DFT results

α-cristobalite SiO$_{2}$, neutral vacant O site, 24-atom supercell, O-rich conditions by PBEsol+D3(BJ) (remark: doubtful: it includes the strain energy of another functional's geometry) → E$_{form}$ 5.10 eV